Within DFT-r2SCAN, an additional atom of iridium in HfB₂ (hafnium diboride) (P6/mmm, no. 191) (in a B site, the original B pushed off it) is found to have a magnetic moment of Ir of 0 μB, a relaxation volume of 30.6 Å³, a shortest Ir-B distance of 2.03 Å and a shortest Ir-Hf distance of 2.62 Å.
Within DFT-r2SCAN, the point defect Irᵢ in Ti₅Si₃ (pentatitanium trisilicide) (P6₃/mcm, no. 193) is found to have a magnetic moment of Ir of 0 μB, a relaxation volume of 17.7 Å³, a shortest Ir-Ti distance of 2.27 Å and a shortest Ir-Si distance of 2.90 Å.